| compound | symmetry | case | method | result |
|---|---|---|---|---|
| NiSO₄ (nickel(II) sulfate) | Cmcm, #63 | temperature: 300 | HSE06 hybrid DFT | share of the heat-carrying phonons' scattering that is by four-phonon collisions at 300 K by the Boltzmann equation in HSE06 9.0 %; free path beyond which half of the heat is carried at 300 K by the Boltzmann equation in HSE06 20.3 nm |
| NiHfBr₆ | R3, #146 | temperature: 300 | HSE06+D3 | share of the heat-carrying phonons' scattering that is by four-phonon collisions at 300 K by the Boltzmann equation in HSE06 8.8 %; free path beyond which half of the heat is carried at 300 K by the Boltzmann equation in HSE06 21.0 nm |
| RuIr2Te6 | C2/m | temperature: 300 | HSE06 hybrid DFT | share of the heat-carrying phonons' scattering that is by four-phonon collisions at 300 K by the Boltzmann equation in HSE06 4.2 %; free path beyond which half of the heat is carried at 300 K by the Boltzmann equation in HSE06 75.4 nm |
| NiVO₄ | C2/m, #12 | temperature: 300 | HSE06 hybrid DFT | share of the heat-carrying phonons' scattering that is by four-phonon collisions at 300 K by the Boltzmann equation in HSE06 9.0 %; free path beyond which half of the heat is carried at 300 K by the Boltzmann equation in HSE06 65.3 nm |
| BaSrCoN₂ | C2/m, #12 | temperature: 300 | HSE06 hybrid DFT | share of the heat-carrying phonons' scattering that is by four-phonon collisions at 300 K by the Boltzmann equation in HSE06 11.7 %; free path beyond which half of the heat is carried at 300 K by the Boltzmann equation in HSE06 6.3 nm |
| Cu3MgFe2O8 | C2/m | temperature: 300 | HSE06 hybrid DFT | share of the heat-carrying phonons' scattering that is by four-phonon collisions at 300 K by the Boltzmann equation in HSE06 3.2 %; free path beyond which half of the heat is carried at 300 K by the Boltzmann equation in HSE06 123.0 nm; rise in the lattice thermal conductivity in HSE06 at 300 K with one isotope of each element 1.14 % |
| Cu6ZnFe2Ge3S12 | I-4 | temperature: 300 | HSE06 hybrid DFT | share of the heat-carrying phonons' scattering that is by four-phonon collisions at 300 K by the Boltzmann equation in HSE06 13.5 %; free path beyond which half of the heat is carried at 300 K by the Boltzmann equation in HSE06 134.5 nm |
| ScAsTe | P4/nmm, #129 | temperature: 300 | HSE06 hybrid DFT | share of the heat-carrying phonons' scattering that is by four-phonon collisions at 300 K by the Boltzmann equation in HSE06 19.6 %; free path beyond which half of the heat is carried at 300 K by the Boltzmann equation in HSE06 7.5 nm |